crystal & symmetry & system & theory & remark & result \\
\hline
TiSi & Pnma, #62 & (100) slab, outer planes as cut: Si/Si/Ti/Ti at depths of 0.0/0.6/1.4/2.4 Å, axes: 6.5 × 3.6 × 5.0 Å & rev-vdW-DF2 & not checked against measurements & surface formation energy (at mid-range chemical potentials) 2.22 J/m²; surface formation energy (Si-poor limit) 2.41 J/m²; surface formation energy (Si-rich limit) 2.02 J/m² \\
Ir & Fm-3m, #225 & (100) slab, reconstruction not included & LDA on rescaled PBEsol geometries & not checked against measurements & surface formation energy 3.45 J/m² \\
m-Hf$_{0.5}$Zr$_{0.5}$O$_2$ (111) slab in vacuum (P21/c, 3 cation layers) & - & 4 H$_2$O adsorbed on each side of the slab per 49 Å² cell, alternating Hf and Zr cation planes & PBEsol on r²SCAN+rVV10 geometries & the same calculation in r2SCAN+rVV10 missed its lab check & surface formation energy (mean of both faces, relative to the crystal and free H2O at 0 K) -0.24 J/m²; ΔE per adsorbed H$_2$O with respect to the clean film (negative when adsorption is favored) -1.194 eV \\
a free-standing (-101) film of 8 cation layers cut from monoclinic (P21/c) HfO2 & - & at +3% biaxial strain, bare & r²SCAN on r²SCAN+rVV10 geometries & not checked against measurements & surface formation energy (mean of both faces, relative to the equally strained crystal) 1.46 J/m²; ΔE vs. unstrained bulk m-phase (P21/c) 487.6 meV per cation; E$_{bulk}$(parent crystal, same strain) − E$_{bulk}$(monoclinic P21/c, unstrained) 67.8 meV per cation; abs. face-to-face vacuum-level offset 0.00 eV \\
Ni$_2$Si & Pnma, #62 & (011) slab, outer planes as cut: Ni2/Ni2/Si2/Si2 at depths of 0.0/0.9/1.0/1.9 Å, axes: 5.0 × 3.7 × 7.0 Å & r²SCAN+rVV10//rev-vdW-DF2 & not checked against measurements & surface formation energy 2.73 J/m² \\
a free-standing (111) film of 3 cation layers cut from cubic (fluorite, Fm-3m) CeO2 & - & bare & LDA on r²SCAN+rVV10 geometries & not checked against measurements & surface formation energy (mean of both faces) 1.02 J/m²; energy relative to the bulk cubic (fluorite, Fm-3m) phase 541.8 meV per cation; abs. face-to-face vacuum-level offset 0.00 eV \\
freestanding ZrO$_2$ membrane with (112) faces and 8 cation layers, derived from the tetragonal P42/nmc polymorph & - & hkl in the 3.6 × 3.6 × 5.2 Å cell setting, 2 H$_2$O/37 Å² adsorbed on each face & r²SCAN on r²SCAN+rVV10 geometries & the same calculation in r2SCAN+rVV10 missed its lab check; it may have no barrier to the lower form; only metastable & surface formation energy (mean of both faces, relative to the crystal and free H2O at 0 K) 0.09 J/m²; ΔE per adsorbed H$_2$O with respect to the clean film (negative when adsorption is favored) -1.868 eV \\
a free-standing (100) film of 2 cation layers cut from body-centred tetragonal (P42/mnm) ZnO & - & indexed on a 5.5 × 5.5 × 3.3 Å cell, bare & LDA on r²SCAN+rVV10 geometries & not checked against measurements & surface formation energy (mean of both faces) 0.70 J/m²; E − E$_{bulk}$(wurtzite, P63mc) 461.7 meV per cation; energy of the crystal that it was cut from relative to the bulk wurtzite (P63mc) phase 73.0 meV per cation; abs. face-to-face vacuum-level offset 0.00 eV \\